[r2SCAN] LaRhPdIn (P-6m2): elastic modulus c11 = 135 GPa, elastic modulus c12 = 81.2 GPa, elastic modulus c13 = 58.0 GPa, elastic modulus c33 = 109 GPa, elastic modulus c44 = 27.1 GPa
[r2SCAN] Pd4AuZn3 (P4/mmm): shortest Pd–Zn bond length = 2.61 Å, shortest Pd–Au bond length = 2.77 Å